First-principles data

Formula; System; Theory; Remark; Result
methylated amorphous SiO2 (a model of SiOCH), with 2.8 Si-CH3 and 1.4 OH per nm²; "bis(ethylcyclopentadienyl)ruthenium adsorbed on a full inhibitor layer of methanesulfonic acid (bound by MeSO3H + OH* → CH3SO3* + H2O; 0.7 per nm²), 1.45 nm² cell"; transition-state theory on ωB97M-V//r²SCAN+rVV10; "not checked against measurements; one patch of a glass that a learned potential made; the slab may have a lower form; with estimated vibrations"; "Arrhenius activation energy of molecular desorption (250 °C) 0.64 eV; log10 of the rate constant of molecular desorption in s⁻¹ (150 °C) 10.6; log10 of the rate constant of molecular desorption in s⁻¹ (250 °C) 12.0; log10 of the rate constant of molecular desorption in s⁻¹ (350 °C) 13.0"
clean ruthenium (0001) surface; WCl5 adsorbed, 1.01 nm² cell; transition-state theory on r²SCAN+rVV10; -; "Arrhenius activation energy of molecular desorption (250 °C) 5.24 eV; log10 of the prefactor of molecular desorption in s⁻¹ (250 °C) 18.6; log10 of the rate constant of molecular desorption in s⁻¹ (150 °C) -43.8; log10 of the rate constant of molecular desorption in s⁻¹ (250 °C) -31.9; log10 of the rate constant of molecular desorption in s⁻¹ (350 °C) -23.8; log10 of the rate constant of molecular desorption in s⁻¹ (450 °C) -18.0"
amorphous Si3N4 with surface densities of 4.3 NH2 and 4.3 NH per nm²; "bis(acetylacetonato)dioxomolybdenum adsorbed on a full inhibitor layer of acetylacetone (enol) (bound by Hacac + NH2* → C5H7O2* + NH3; 3.4 per nm²), less one molecule per cell,, 1.16 nm² cell"; transition-state theory on optB88-vdW//r²SCAN+rVV10; "not checked against measurements; crowded by its periodic images; one patch of a glass that a learned potential made; the slab has a lower form; with estimated vibrations"; "Arrhenius activation energy of molecular desorption (250 °C) 1.24 eV; log10 of the rate constant of molecular desorption in s⁻¹ (150 °C) 3.8; log10 of the rate constant of molecular desorption in s⁻¹ (250 °C) 6.7; log10 of the rate constant of molecular desorption in s⁻¹ (350 °C) 8.6"
clean tungsten (110) surface; "MoO2Cl2 adsorbed on a full inhibitor layer of pyridine (bound by pyridine → C5H4N* + ½ H2; 4.7 per nm²), 1.48 nm² cell"; transition-state theory on r²SCAN+rVV10; "not checked against measurements; it binds more strongly between the inhibitors; the adsorbed precursor is ionized, so this holds only at about one per cell; with estimated vibrations"; "Arrhenius activation energy of molecular desorption (400 °C) 0.87 eV; log10 of the prefactor of molecular desorption in s⁻¹ (400 °C) 16.4; log10 of the rate constant of molecular desorption in s⁻¹ (250 °C) 8.0; log10 of the rate constant of molecular desorption in s⁻¹ (400 °C) 9.9; log10 of the rate constant of molecular desorption in s⁻¹ (550 °C) 11.1"
a-Al2O3 with an OH site density of 7.2 sites/nm²; "MoCl5 adsorbed on a full inhibitor layer of benzenethiol (bound by PhSH + OH* → C6H5S* + H2O; 2.7 per nm²), 1.11 nm² cell"; transition-state theory on HSE06-D3(BJ)//r²SCAN+rVV10; "not checked against measurements; one patch of a glass that a learned potential made; the slab has a lower form; with estimated vibrations"; "Arrhenius activation energy of molecular desorption (400 °C) 1.74 eV; log10 of the rate constant of molecular desorption in s⁻¹ (250 °C) 2.7; log10 of the rate constant of molecular desorption in s⁻¹ (400 °C) 6.4; log10 of the rate constant of molecular desorption in s⁻¹ (550 °C) 8.8"
a-HfO2 with an OH site density of 6.7 sites/nm²; "tetrakis(ethylmethylamido)hafnium adsorbed on a full inhibitor layer of trimethoxy(propyl)silane (bound by Si(nPr)(OMe)3 + H* → SiC5H13O2* + CH4O; 2.5 per nm²), less one molecule per cell,, 1.19 nm² cell"; transition-state theory on HSE06-D3(BJ)//r²SCAN+rVV10; "not checked against measurements; crowded by its periodic images; one patch of a glass that a learned potential made; with estimated vibrations"; "Arrhenius activation energy of molecular desorption (250 °C) 0.96 eV; log10 of the rate constant of molecular desorption in s⁻¹ (150 °C) 8.9; log10 of the rate constant of molecular desorption in s⁻¹ (250 °C) 11.2; log10 of the rate constant of molecular desorption in s⁻¹ (350 °C) 12.6"